Formula; Symmetry; Case; Functional; Remark; Cleavage energy Ecl [J/m^2]
ordered W₀.₅Mo₀.₅SSe; No. 8; sheet, 1-layer; r²SCAN+D3(BJ); -; 0.47
ordered Hf₀.₆Zr₀.₄S₁.₈Se₀.₂; No. 8; sheet, 1-layer; r²SCAN+D3(BJ); -; 0.33
ordered Sb₂S₁.₅Se₁.₅; No. 10; sheet, 2-layer slab; PET-MAD-S 1.6+D3(BJ) (machine-learned potential); -; 0.33
lithium copper bromide LiCuBr₂; No. 115; sheet, 2-layer slab; SevenNet-l3i5+D3(BJ) (machine-learned potential); -; 0.35
Zn2PBr; P3m1; sheet, 1 layer; PET-MAD-S 1.6+D3(BJ) (machine-learned potential); -; 0.31
ordered Hf₀.₇₅Zr₀.₂₅S₁.₂₅Se₀.₇₅; No. 6; sheet, 1-layer; PBE+D3(BJ); -; 0.41
hafnium tin sulfide Hf₂SnS₆; No. 12; sheet, 1-layer; rev-vdW-DF2; -; 0.30
Pt2PBr; R3m; sheet, 2 layers; PBE+D3(BJ); -; 0.55
YLaO₂I₂; No. 74; sheet, 1-layer; SevenNet-0+D3(BJ) (machine-learned potential); -; 0.36
ordered MoS₁.₅Se₀.₅; No. 11; sheet, 2-layer slab; DFT (LDA); -; 0.28
hafnium tin sulfide HfSn₄S₁₀; No. 12; sheet, 1-layer; DFT (LDA); doubtful: it includes the strain energy of another functional's geometry; 0.32
WTeS; C2/m; sheet, 1 layer; PET-MAD-S 1.6+D3(BJ) (machine-learned potential); -; 0.42
gallium sulfide GaS; No. 160; sheet, 2-layer slab; PBE+D3; -; 0.34
platinum sulfide PtS₂; No. 164; sheet, 2-layer slab; PBE+D3(BJ); -; 0.62
3R-MoSSe; -; sheet, 4-layer slab; PBE+D3(BJ); -; 0.66
BiSbSTe₂; No. 160; sheet, 2-layer slab; PBE+D3(BJ); -; 0.53
SnMgO₂I₂; No. 25; sheet, 2-layer slab; PBE+D3(BJ); -; 0.40
CoSO; No. 156; sheet, 2-layer slab; rev-vdW-DF2; -; 0.67
HfSn3Se8; P-3m1; sheet, 2 layers; PBE+D3(BJ); -; 0.38
β-GaSe; -; sheet, 3-layer slab; PBEsol+D3(BJ); -; 0.49
titanium tin selenide TiSnSe₄; No. 31; sheet, 4-layer slab; rVV10; -; 0.42
1T-PtSe₂; -; sheet, 1-layer; DFT-PBE; doubtful: it includes the strain energy of another functional's geometry; -0.15
tungsten molybdenum sulfide WMo₂S₆; No. 8; sheet, 2-layer slab; PET-OMat-S+D3(BJ) (machine-learned potential); -; 0.51
Janus SnSSe; No. 156; sheet, 3-layer slab; PET-OMAD-S+D3(BJ) (machine-learned potential); -; 0.57
CrI2; Cmc21; sheet, 1 layer; PET-OMat-S+D3(BJ) (machine-learned potential); -; 0.26
TaS2; R-3m; sheet, 4 layers; r²SCAN+D3(BJ); -; 0.48
HfSSe; No. 12; sheet, 3-layer slab; PBE+D3(BJ); -; 0.42
Ge4Se3Te; Cmc21; sheet, 1 layer; rev-vdW-DF2; -; 0.44
ordered GaTe₀.₅Se₀.₅; No. 160; sheet, 3-layer slab; PBE+D3(BJ); -; 0.33
bismuth telluride Bi₂Te₃; No. 166; sheet, 2-layer slab; DFT (LDA); -; 0.30
BiSbS3; C2/m; sheet, 2 layers; MACE-MPA-0+D3(BJ) (machine-learned potential); -; 0.28
titanium tin sulfide TiSn₂S₆; No. 12; sheet, 1-layer; PET-MAD-S 1.6+D3(BJ) (machine-learned potential); -; 0.34